r2SCAN+U, scaled to measurement predicts that triclinic Na7Mg8Au7HfSn3Sb2O28 [P1] (ion: Mn2+) has a r²SCAN+U emission energy E_em of Mn²⁺ of 1.65 eV.

r2SCAN+U, scaled to measurement gives rhombohedral Zn2TiGeO6 [R3] a r²SCAN+U emission energy E_em of Mn²⁺ of 1.89 eV.